Computed values

compound  symmetry  system  functional  result
PdRu3  Pm-3m  (111) surface plane, film 17.5 angstroms in thickness  PBEsol  mean NN distance 2.628 Å; film thickness measured between the outermost atomic centers 15.31 Å; shortest interatomic distance 2.566 Å
Ba4HgCdSn2  R-3m  (10-10) surface, 5.2 Å film  PBE  mean NN distance 3.428 Å; film thickness measured between the outermost atomic centers 3.983 Å; shortest interatomic distance 3.300 Å
BaSn5  -  (11-20) film, about 8 Å thick, with Ge for the outermost Sn  PBEsol  mean NN distance 2.903 Å; thickness between the outermost atoms 5.008 Å; substituent–host nearest-neighbor distance in the film 2.902 Å
2H-PbI2  P-3m1  sheet, 2 layers  PBE+D3(BJ)  mean NN distance 3.240 Å; thickness between the outermost atoms 10.80 Å; mean spacing of neighbouring layers 7.004 Å
VPtNi  Imm2  (010) surface, 7.3 Å film  PBE  mean NN distance 2.509 Å; film thickness measured between the outermost atomic centers 5.522 Å; shortest interatomic distance 2.479 Å
LaPd2Ge2  I4/mmm  (100) surface, 8.7 Å film  r²SCAN  mean NN distance 2.616 Å; film thickness measured between the outermost atomic centers 6.908 Å; shortest interatomic distance 2.479 Å
β-MgCl2  -  two-dimensional (2D) nanosheet, 4-layer-thick film  PBE+D3(BJ)  mean NN distance 2.501 Å; thickness between the outermost atoms 20.29 Å; mean spacing of neighbouring layers 5.842 Å
Ge2SiN4  P2_1/m  (010) surface plane, film 6.0 angstroms in thickness  LDA  mean NN distance 1.723 Å; film thickness measured between the outermost atomic centers 5.072 Å; shortest interatomic distance 1.621 Å